Simulation summary

When CuPd2Pt(0 0 1) surface [Cmcm] (9.6 Å film) is calculated with HSE06 (remark: doubtful: it includes the strain energy of another functional's geometry), the surface energy is 1.6 J/m².
We ran HSE06 on B2CS(1 1 0) surface [I-42d] (5.8 Å film) and found that its surface energy is 1.7 J/m².
We ran PET-OMat-S (machine-learned potential) on the (110) surface of Hf2RhAu3 [P4mm] (4.9 Å film) and found that its surface energy is 1.3 J/m².
We ran PBEsol on ordered Sc0.75Al0.25N(0 1 0) surface [Pmmn] (11.1 Å film) and found that its surface energy is 1.2 J/m².
When ordered Ga0.4Al0.6P(1 0 0) surface [C2] (4.3 Å film) is calculated with PET-OMAD-S+D3(BJ) (machine-learned potential), the surface energy is 1.5 J/m².
When ordered Mg0.5Zn0.5Se(1 1 0) surface [I-42d] (6.2 Å film) is calculated with PET-OMat-S (machine-learned potential), the surface energy is 0.4 J/m².
When AgPd2Sr2(1 0 0) surface [P4/mbm] (7.4 Å film) is calculated with PBEsol, the surface energy is 0.8 J/m².
We ran r²SCAN on the (11-20) face of sodium peroxide (NaO) [P63/mmc] (9.2 Å film) and found that its surface energy is 0.8 J/m².
When Cu2P(1 1 1) surface [Fm-3m] (12.5 Å film) is calculated with LDA (remark: doubtful: it includes the strain energy of another functional's geometry), the surface energy is 0.9 J/m².
We ran HSE06 on Pd4La2P3(1 0 0) surface [I-4m2] (8.3 Å film) (remark: doubtful: it includes the strain energy of another functional's geometry) and found that its surface energy is 1.3 J/m².
When Ga5Mg(1 1 0) surface [C2/m] (3.7 Å film) is calculated with LDA (remark: doubtful: it includes the strain energy of another functional's geometry), the surface energy is 0.8 J/m².
When PdIrLa2(1 1 0) surface [P4/mmm] (10.1 Å film) is calculated with BLYP (remark: doubtful: it includes the strain energy of another functional's geometry), the surface energy is 0.6 J/m².
When Al5Ag4(1 0 0) surface [P-1] (12.1 Å film) is calculated with r²SCAN, the surface energy is 1.0 J/m².
When GaPt2La(11-20) surface [P63/mmc] (10.9 Å film) is calculated with r2SCAN+SOC (remark: doubtful: it includes the strain energy of another functional's geometry), the surface energy is 1.2 J/m².
We ran r2SCAN+D3(BJ)-ATM on AuPdZr4(1 1 0) surface [P4/mmm] (7.0 Å film) (remark: doubtful: it includes the strain energy of another functional's geometry) and found that its surface energy is 2.0 J/m².
We ran r²SCAN on CoLaGeN(1 0 0) surface [P4/nmm] (7.6 Å film) and found that its surface energy is 1.5 J/m².
We ran PBEsol on the (001) surface of CaNiSi2 [Cmcm] (3.9 Å film) and found that its surface energy is 1.4 J/m².
We ran r²SCAN on Cu2SiO3(1 1 0) surface [Cmc21] (14.0 Å film) and found that its surface energy is 0.6 J/m².
We ran PBEsol on InNi2Lu2(1 0 0) surface [P4/mbm] (7.2 Å film) and found that its surface energy is 1.6 J/m².
When NiPd2Pt2Fe5(1 1 0) surface [P4mm] (5.6 Å film) is calculated with r²SCAN, the surface energy is 2.1 J/m².
When AgAu2(1 0 0) surface [Cmcm] (10.2 Å film) is calculated with HSE06 (remark: doubtful: it includes the strain energy of another functional's geometry), the surface energy is 0.9 J/m².
We ran PBEsol on CuAg2Co2(11-20) surface [R3m] (6.6 Å film) and found that its surface energy is 1.4 J/m².
We ran HSE06 on D019 PtCo3(0001) surface (8.2 Å film) (remark: doubtful: it includes the strain energy of another functional's geometry) and found that its surface energy is 1.2 J/m².
We ran HSEsol on ZnCaBa(0 1 0) surface [C2/m] (6.7 Å film) (remark: doubtful: it includes the strain energy of another functional's geometry) and found that its surface energy is 0.5 J/m².
We ran r2SCAN+D3(BJ) on Ga2In2P3As(11-20) surface [P3m1] (6.0 Å film) and found that its surface energy is 0.8 J/m².
We ran r2SCAN+SOC on Pt2ScSi2(1 0 0) surface [P4/nmm] (5.8 Å film) (remark: doubtful: it includes the strain energy of another functional's geometry) and found that its surface energy is 1.7 J/m².
We ran MACE-MPA-0 (machine-learned potential) on alpha-sodium monouranate(1 0 0) surface (5.7 Å film) and found that its surface energy is 0.5 J/m².
We ran PBEsol on Al3Pd2Nb(1 0 1) surface [P4/mmm] (8.5 Å film) and found that its surface energy is 2.0 J/m².
We ran HSE06 on AlGa2B2P5(0 1 0) surface [Cm] (3.5 Å film) and found that its surface energy is 0.7 J/m².
We ran HSE12 on the (010) surface of BaMg5Ga2 [Immm] (12.2 Å film) (remark: doubtful: it includes the strain energy of another functional's geometry) and found that its surface energy is 0.7 J/m².
We ran r²SCAN on ZnAgSr2(1 1 0) surface [P4/mmm] (8.2 Å film) and found that its surface energy is 0.6 J/m².
We ran PBEsol on the (111) surface of Rh3Ni [Pm-3m] (6.4 Å film) and found that its surface energy is 2.2 J/m².